* Cs4Li4Te3Se (space group I4mm): PET-MAD-S 1.6 (machine-learned potential) C44 7.63 GPa, Poisson's ratio (Hill) 0.249, polycrystalline longitudinal elastic wave velocity v_l 2.713 km/s, shear sound speed (polycrystalline) 1.569 km/s, Debye temperature (elastic) 160.7 K
* CdN6 (space group C2, No. 5): DFT (PBEsol) static dielectric constant ε_0 8.1
* CoNi3Ga4Ge4 (space group I-42m), -1.2% uniaxial strain along [110]: r2SCAN meta-GGA lowest zone-centre optic mode frequency (negative when imaginary) 98.92 cm^-1
* PbCd2ZnSe4 (space group Pm), -2.4% biaxial strain in the (001) plane: DD-RSH-CAM theoretical lowest direct bandgap 2.250 eV
* Ga4PN2Sb (space group P-4m2): DFT (PBEsol) lowest zone-centre optic mode frequency (negative when imaginary) 48.90 cm^-1
* Ga2AlN3 (space group I-4m2), at 5 GPa: DFT (PBEsol) atomic volume 10.8 Å³/atom
* Li2MgZnAs2 (space group P-4m2, No. 115): HSE06 hybrid DFT heat of formation -0.73 eV per atom
* Cr8Al3C (space group P422, No. 89): PET-OMat-S (machine-learned potential) Voigt–Reuss–Hill shear modulus 56.52 GPa, polycrystalline Young's modulus (Hill) 152.1 GPa, C11 232.3 GPa, C12 183.1 GPa, C13 107.1 GPa, C33 231.2 GPa
* Ba2Au2Sn (space group Immm, No. 71): MACE-MPA-0 (machine-learned potential) (remark: without LO-TO splitting) highest phonon wavenumber at q = 0 (without LO–TO splitting) 86 cm^-1
* Hf2ZnN (space group R-3m, No. 166): DFT (PBEsol) ρ_0λ averaged over transport directions 14.69 10⁻¹⁶ Ω m², ρ_0λ within the basal plane 13.03 10⁻¹⁶ Ω m², bulk resistivity × MFP, c direction 19.72 10⁻¹⁶ Ω m², Poisson's ratio (Hill) 0.255, polycrystalline longitudinal elastic wave velocity v_l 4.775 km/s, shear sound speed (polycrystalline) 2.737 km/s
* FeGe2 (space group I4/mcm): r2SCAN meta-GGA N(E) within ~0.2 eV of E_F 0.392 states/eV per atom, spin polarization ratio near the Fermi energy -9.74 %, largest atomic spin magnetic moment 2.006 μB; vs experiment: ordered moment 1 μB (for Fe, 4.2 K, approximate)
* HgZn3Se3Te (space group P3m1, No. 156): r2SCAN meta-GGA lowest zone-centre optic mode frequency (negative when imaginary) 24.99 cm^-1, orientation-averaged phonon thermal conductivity at 300 K 2.492 W/(m K), κ_ph(300 K) perpendicular to the c axis 3.112 W/(m K), average κ_L at 300 K (isotopically pure) 2.554 W/(m K)
* CsYHgBr6 (space group P312, No. 149): DFT (PBEsol) (remark: doubtful) hole eff. mass (directional harmonic avg.) 3.230 m_e
* WCo (space group P4/mmm, No. 123): DFT (PBEsol) Debye temperature (elastic) 417.2 K
* Ru5Si (space group Cmmm, No. 65): r2SCAN meta-GGA (remark: without LO-TO splitting) highest phonon wavenumber at q = 0 (without LO–TO splitting) 268 cm^-1
* LuCuSe2 (space group R-3m, No. 166): HSE06 hybrid DFT lowest zone-centre optic mode frequency (negative when imaginary) 60.82 cm^-1